At the r²SCAN level, W at the Σ13 (510)[001] symmetric tilt grain boundary in bcc Mo (substituting for Mo, 1.32 solute atoms per nm²) (remark: the solute's site lies off the boundary plane) shows a shortest W–Mo interatomic distance of 2.64 Å, a Bader charge on the tungsten solute of -0.16 e and a grain boundary expansion relative to the clean boundary, measured along the boundary normal of 0.00 Å.
According to r²SCAN+rVV10, one W atom on substrate-free monolayer 1H-MoS<sub>2</sub> with an isolated O_S point defect in the top S sublayer (at the transition state for passing through) has a minimum W–Mo distance of 2.56 Å and an energy penalty for distorting the sheet of 8.96 eV.